First-principles data

compound; space group; system; method; remark; result
BiK2O6Ru; Fm-3m, cubic; -; r2SCAN meta-GGA; doubtful: two programs disagree under PBEsol; bulk modulus 56 GPa
C2H7N3S2; P-1, triclinic; under 1 GPa pressure; r²SCAN+D3(BJ); -; "longest N bond length in the first coordination shell 1.445 Å; dilatation ΔV/V -4.073 %"
Ti5Ir6Cu; Immm; -; MACE-MPA-0 (machine-learned potential); -; E_f -0.78 eV atom⁻¹
AgIn5Ni3; I-4m2, tetragonal; -; r2SCAN meta-GGA; -; "589 nm reflectivity 55.97 %; n(589 nm) 2.372; optical constant k at λ = 589 nm 3.191; n(193 nm) 0.839; optical constant k at λ = 193 nm 1.892"
Sr10N4SeS3; P1; -; PET-OMAD-S (machine-learned potential); -; bulk modulus 49 GPa
BaCd2Pd; Cmcm, orthorhombic; -; PET-OMat-S (machine-learned potential); -; "G_Hill 18.13 GPa; polycrystalline Young's modulus (Hill) 45.72 GPa; Poisson's ratio (Voigt–Reuss–Hill average) 0.261; longitudinal acoustic velocity (polycrystalline average) 2.811 km s⁻¹; transverse wave speed c_T in a polycrystalline solid 1.598 km s⁻¹; θ_D from elastic constants 175.4 K"
BaMgO2; P4/nmm, tetragonal; -; BEEF-vdW; doubtful; harmonic mean of the directional hole effective masses 1.548 m_0
F6NO2Pt; Cmmm, orthorhombic; under 4 GPa pressure; r²SCAN+D3(BJ); -; cell volume per atom 11.3 Å³ per atom